With HISS, we obtain for the (10-10) surface of Ca4Zn3Sn [R-3m] (7.5 Å film) (remark: doubtful: it includes the strain energy of another functional's geometry) a surface energy of 0.76 J/m2.

With r2SCAN meta-GGA, we obtain for the (010) surface of Au6Ag2Ge [Cmmm] (7.0 Å film) a surface energy of 0.99 J/m2.